Calculations on Ge₅SiN₈ (space group F4̄3m, no. 216) (+1.5% uniaxial deformation along [001]) with GGA-PBE yield an effective mass of electrons of 0.39 m₀.
With r²SCAN, we obtain for HZO (space group Pc, no. 7) an effective mass of electrons of 1.95 m₀.
With GFN1-xTB (tight binding), we obtain for W3MoS8 (space group P-6m2) (+1.2% biaxial strain in the (0001) plane) an effective mass of electrons of 0.83 m₀.
Calculations on the silver tin phosphide Ag₃SnP₇ (space group P2₁/m, no. 11) ((001) plane strained biaxially by +3%) with GGA-PBEsol yield an effective mass of electrons of 0.29 m₀.
Calculations on the sodium indium fluoride NaInF₄ (space group R3̄m, no. 166) with GGA-PBEsol yield an effective mass of electrons of 0.54 m₀.
With GGA-PBE, we obtain for the scandium gallium nitride Sc₄GaN₅ (space group C2/m, no. 12) an effective mass of electrons of 0.30 m₀.
Calculations on the zinc aluminum oxide Zn₂Al₂O₅ (space group P6₃/mmc, no. 194) (at a pressure of 12 GPa) with GGA-PBEsol yield an effective mass of electrons of 0.33 m₀.
With GGA-PBE, we obtain for Hf₃SiO₈ (space group C2/m, no. 12) ((010) plane strained biaxially by +2%) an effective mass of electrons of 0.65 m₀.
With GGA-PBE, we obtain for the indium aluminum phosphide In₅AlP₆ (space group Pm, no. 6) ((001) plane strained biaxially by -2%) an effective mass of electrons of 0.08 m₀.
Calculations on MgCdZn4O6 (space group P3m1) (+1% uniaxial strain along [1-100]) with LDA (remark: doubtful: the gap is so narrow that the bands may be inverted) yield an effective mass of electrons of 0.13 m₀.
With vdW-DF-C09, we obtain for cubic BTO (+1.5% uniaxial deformation along [110]) an effective mass of electrons of 0.56 m₀. When unstrained BaTiO3 (P4mm) is measured, the electron mass is 6.5 m_e.
With PBE+D3(BJ), we obtain for AlBN₂ (space group P6̄m2, no. 187) an effective mass of electrons of 1.47 m₀.
With LDA, we obtain for Ge₂CO₆ (space group C222, no. 21) an effective mass of electrons of 0.50 m₀.
Calculations on c-boron arsenide (at a pressure of 3 GPa) with PBE+D3(BJ) yield an effective mass of electrons of 0.29 m₀.
With GFN1-xTB (tight binding), we obtain for SiGe (space group C2/c) (at 2 GPa) (remark: doubtful: the gap is so narrow that the bands may be inverted) an effective mass of electrons of 0.30 m₀.
With r²SCAN, we obtain for the magnesium lanthanum yttrium oxide MgLaYO₄ (space group I4mm, no. 107) (at a pressure of 2 GPa) an effective mass of electrons of 0.54 m₀.
Calculations on the calcium lead selenide CaPbSe₂ (space group R3̄m, no. 166) with WC yield an effective mass of electrons of 0.19 m₀.
With GGA-PBEsol, we obtain for SnGeSiN₄ (space group Cm, no. 8) ((001) plane strained biaxially by -1%) an effective mass of electrons of 0.30 m₀.
Calculations on AlGa₄AsPSb₃ (space group Cm, no. 8) (-1.5% uniaxial deformation along [001]) with GGA-PBE (remark: doubtful: the gap is so narrow that the bands may be inverted) yield an effective mass of electrons of 0.03 m₀.
Calculations on 21R-silicon carbide (space group R3m, no. 160) ((112̄0) plane strained biaxially by +1%) with PBE+D3 yield an effective mass of electrons of 0.52 m₀. Experimentally, unstrained SiC (α, wurtzite, P63mc) has an electron mass of 0.6 m_e.
Calculations on the calcium zinc phosphide CaZn₂P₂ (space group P3̄m1, no. 164) (ε_biax = +2% in the (0001) plane, all other strains zero) with GGA-PBEsol yield an effective mass of electrons of 0.32 m₀.
With GGA-PBEsol, we obtain for Al₇GaAs₄Sb₄ (space group Cm, no. 8) ((100) plane strained biaxially by +1.5%) an effective mass of electrons of 0.10 m₀.
Calculations on Mg3ZnO4 (space group R-3m) (at 6 GPa) with GGA-PBEsol yield an effective mass of electrons of 0.35 m₀.
With GGA-PBE, we obtain for orthorhombic ZnSiN2 (space group Pna21) an effective mass of electrons of 0.33 m₀.
With revTPSS, we obtain for Ga3AlP4 (space group R3m) (+2.4% biaxial strain in the (0001) plane) an effective mass of electrons of 0.19 m₀.
With GGA-PBEsol, we obtain for Ge₃Si₃N₈ (space group P6̄, no. 174) an effective mass of electrons of 0.36 m₀.
Calculations on the scandium gallium nitride Sc₂GaN₃ (space group P3̄m1, no. 164) ((0001) plane strained biaxially by -1.2%) with LAK yield an effective mass of electrons of 0.44 m₀.
With GFN1-xTB (tight binding), we obtain for GeSi₂N₄ (space group Pm, no. 6) (remark: doubtful) an effective mass of electrons of 1.31 m₀.
With optB88-vdW, we obtain for the barium strontium hafnium oxide BaSrHf₂O₆ (space group P4/mmm, no. 123) (at a pressure of 4.5 GPa) an effective mass of electrons of 0.48 m₀.
With r²SCAN, we obtain for the barium zinc molybdenum oxide Ba₂ZnMoO₆ (space group Fm3̄m, no. 225) an effective mass of electrons of 1.51 m₀.
Calculations on bismuth sodium titanate (space group I4̄2m, no. 121) with GGA-PBE (remark: doubtful) yield an effective mass of electrons of 0.84 m₀.
Calculations on the calcium zinc oxide Ca₅ZnO₆ (space group P6̄m2, no. 187) ((0001) plane strained biaxially by -1.5%) with PBE+D3 yield an effective mass of electrons of 0.49 m₀.